Calculated properties

silicon (100)-(2×1) with a single fluorine on each dimer atom, etch step (*Si)2(*SiF)Si• + PF5(g) → (*Si)2(*SiF)SiF + PF4(g) (the dangling bond taking F from PF5), 1.18 nm² cell
functional: r²SCAN+rVV10
remark: its electronic state is in doubt
silicon-fluorine distance in the transition-state geometry, for the bond that forms: 1.75 Å
interatomic F-P distance in the activated complex (bond cleaved by the reaction): 2.14 Å
lower bound on the imaginary-mode wavenumber of the transition state: 76 cm-1

amorphous SiO2 surface with 4.1 fluorine atoms per square nanometer, etch step (*O)2SiF2 + CHF3(g) → (*O)SiF3 + *OCHF2 (CHF3 breaking the Si-O back bond), at the Si that starts bonded to F at 1.56, F at 1.58, O at 1.60 and O at 1.61 Å, whose 1.61 Å bond breaks, 1.45 nm² cell
functional: r²SCAN+rVV10
remark: one patch of a glass that a learned potential made; one site of one small amorphous model; the surface is metastable, as it has a lower form
Si-F distance at the transition state (a bond that the reaction forms): 1.75 Å
O-C distance at the transition state (a bond that the reaction forms): 2.56 Å
fluorine–carbon separation in the transition state for the bond that breaks: 2.24 Å
silicon–oxygen separation in the transition state for the bond that breaks: 1.70 Å